DFT results

1. SrCo(PO4)2 (space group P-1): r²SCAN+U average Bader volume per Sr atom 17.2 Å^3, average Bader volume per Co atom 8.2 Å^3, average Bader volume per P atom 2.9 Å^3, average Bader volume per O atom 15.9 Å^3
2. MgZr2As2 (magnesium zirconium arsenide) (space group P4/mbm): DFT-r2SCAN average Bader volume per Mg atom 9.8 Å^3, average Bader volume per Zr atom 16.3 Å^3, average Bader volume per As atom 27.4 Å^3
3. LaRuRh2B (lanthanum ruthenium rhodium boride) (space group P4/mmm): DFT-r2SCAN average Bader volume per La atom 18.0 Å^3, average Bader volume per Ru atom 17.3 Å^3, average Bader volume per Rh atom 17.3 Å^3, average Bader volume per B atom 7.3 Å^3
4. BaMn2FeH8 (barium manganese iron hydride) (space group P-3): DFT-r2SCAN average Bader volume per Ba atom 26.2 Å^3, average Bader volume per Mn atom 11.2 Å^3, average Bader volume per Fe atom 10.2 Å^3, average Bader volume per H atom 7.7 Å^3
5. calcium zinc oxysulfide (space group Pnma): DFT-r2SCAN average Bader volume per Ca atom 12.9 Å^3, average Bader volume per Zn atom 12.2 Å^3, average Bader volume per O atom 15.8 Å^3, average Bader volume per S atom 29.5 Å^3
6. K7Ta(SO4)6 (space group R-3): DFT-r2SCAN average Bader volume per K atom 20.4 Å^3, average Bader volume per Ta atom 9.0 Å^3, average Bader volume per S atom 3.7 Å^3, average Bader volume per O atom 17.7 Å^3
7. CrNi7 (space group P4/mmm): DFT-r2SCAN average Bader volume per Cr atom 9.6 Å^3, average Bader volume per Ni atom 10.9 Å^3
8. La8Sn5S (space group I-4): DFT-r2SCAN average Bader volume per La atom 26.4 Å^3, average Bader volume per Sn atom 42.9 Å^3, average Bader volume per S atom 32.0 Å^3
9. Li2PO2N (space group Cmc21): DFT-r2SCAN average Bader volume per Li atom 3.0 Å^3, average Bader volume per P atom 3.0 Å^3, average Bader volume per O atom 16.1 Å^3, average Bader volume per N atom 15.9 Å^3
10. Sc4Ni3Si (space group Pmm2): DFT-r2SCAN average Bader volume per Sc atom 11.6 Å^3, average Bader volume per Ni atom 21.6 Å^3, average Bader volume per Si atom 23.8 Å^3
11. C16H32CoN6O14 (space group P-1): r²SCAN+rVV10 average Bader volume per N atom 11.4 Å^3, average Bader volume per H atom 3.3 Å^3, average Bader volume per Co atom 9.2 Å^3, average Bader volume per C atom 9.5 Å^3, average Bader volume per O atom 17.5 Å^3
12. HoB2C2 (space group P4/mbm): DFT-r2SCAN average Bader volume per Ho atom 14.0 Å^3, average Bader volume per B atom 3.5 Å^3, average Bader volume per C atom 14.5 Å^3
13. Ba-Mg-Zn compound Ba2Mg6Zn3 (space group P-62m): DFT-r2SCAN average Bader volume per Ba atom 30.9 Å^3, average Bader volume per Mg atom 17.8 Å^3, average Bader volume per Zn atom 45.2 Å^3
14. C14H8Cl4N2OS (space group P-1): r²SCAN+rVV10 average Bader volume per C atom 9.1 Å^3, average Bader volume per H atom 6.5 Å^3, average Bader volume per O atom 14.0 Å^3, average Bader volume per N atom 15.3 Å^3, average Bader volume per S atom 17.9 Å^3, average Bader volume per Cl atom 30.0 Å^3
15. V4Cr2Si3C3 (space group C2/c): DFT-r2SCAN average Bader volume per V atom 8.7 Å^3, average Bader volume per Cr atom 9.0 Å^3, average Bader volume per Si atom 16.1 Å^3, average Bader volume per C atom 10.1 Å^3
16. Hf-Pd compound Hf3Pd (space group Cmcm): DFT-r2SCAN average Bader volume per Hf atom 19.3 Å^3, average Bader volume per Pd atom 23.8 Å^3
17. Ti-Ta-Nb compound Ti3Ta2Nb2 (space group C2/m): DFT-r2SCAN average Bader volume per Ti atom 12.9 Å^3, average Bader volume per Ta atom 21.9 Å^3, average Bader volume per Nb atom 20.6 Å^3
18. Sr-Ag-Zn compound Sr3AgZn (space group P21/m): DFT-r2SCAN average Bader volume per Sr atom 27.1 Å^3, average Bader volume per Ag atom 58.5 Å^3, average Bader volume per Zn atom 37.7 Å^3
19. SrAgPdF6 (space group P-31c): DFT-r2SCAN average Bader volume per Ag atom 18.6 Å^3, average Bader volume per Sr atom 17.8 Å^3, average Bader volume per Pd atom 13.1 Å^3, average Bader volume per F atom 14.2 Å^3
20. Ra3MnThS6 (radium manganese thorium sulfide) (space group R-3c): r²SCAN+rVV10 average Bader volume per Ra atom 30.2 Å^3, average Bader volume per Mn atom 11.7 Å^3, average Bader volume per Th atom 22.1 Å^3, average Bader volume per S atom 30.6 Å^3
21. SrPtP2O7 (space group Imma): DFT-r2SCAN average Bader volume per Sr atom 17.8 Å^3, average Bader volume per Pt atom 17.9 Å^3, average Bader volume per P atom 2.8 Å^3, average Bader volume per O atom 15.6 Å^3
22. V-Cr-Al compound VCrAl (space group P3m1): DFT-r2SCAN average Bader volume per V atom 12.9 Å^3, average Bader volume per Cr atom 15.0 Å^3, average Bader volume per Al atom 13.2 Å^3
23. BiCuGe2S6 (space group C2/c): DFT-r2SCAN average Bader volume per Bi atom 22.7 Å^3, average Bader volume per Cu atom 15.0 Å^3, average Bader volume per Ge atom 13.5 Å^3, average Bader volume per S atom 27.6 Å^3
24. K2AmCl6 (potassium americium chloride) (space group P21/c): r²SCAN+rVV10 average Bader volume per K atom 20.9 Å^3, average Bader volume per Am atom 17.6 Å^3, average Bader volume per Cl atom 33.9 Å^3
25. Ba-Pt-Zn compound Ba2PtZn2 (space group C2/m): DFT-r2SCAN average Bader volume per Ba atom 30.5 Å^3, average Bader volume per Pt atom 32.6 Å^3, average Bader volume per Zn atom 27.9 Å^3
26. CaLaSeS (space group R3m): r²SCAN+rVV10 average Bader volume per Ca atom 13.6 Å^3, average Bader volume per La atom 23.0 Å^3, average Bader volume per Se atom 34.3 Å^3, average Bader volume per S atom 30.8 Å^3
27. C2H7K2NO13V2 (space group P-1): r²SCAN+U+rVV10 average Bader volume per K atom 19.9 Å^3, average Bader volume per V atom 6.5 Å^3, average Bader volume per C atom 6.3 Å^3, average Bader volume per O atom 14.5 Å^3, average Bader volume per N atom 12.4 Å^3, average Bader volume per H atom 3.2 Å^3
28. CaCu2Si (space group P63/mmc): DFT-r2SCAN average Bader volume per Ca atom 14.5 Å^3, average Bader volume per Cu atom 17.5 Å^3, average Bader volume per Si atom 21.5 Å^3
29. BaNi5InP2 (barium nickel indium phosphide) (space group P4/mmm): DFT-r2SCAN average Bader volume per Ba atom 25.4 Å^3, average Bader volume per Ni atom 12.5 Å^3, average Bader volume per In atom 15.1 Å^3, average Bader volume per P atom 19.9 Å^3
30. Ti-Co-Ir compound TiCo4Ir (space group F-43m): DFT-r2SCAN average Bader volume per Ti atom 9.3 Å^3, average Bader volume per Co atom 11.0 Å^3, average Bader volume per Ir atom 19.3 Å^3
31. HgGaAlS4 (mercury gallium aluminum sulfide) (space group I-4): DFT-r2SCAN average Bader volume per Hg atom 24.1 Å^3, average Bader volume per Ga atom 12.5 Å^3, average Bader volume per Al atom 5.2 Å^3, average Bader volume per S atom 29.4 Å^3
32. Rb4Pu3SnTe8 (space group R-3m): r²SCAN+rVV10 average Bader volume per Rb atom 30.1 Å^3, average Bader volume per Pu atom 23.3 Å^3, average Bader volume per Sn atom 26.3 Å^3, average Bader volume per Te atom 49.4 Å^3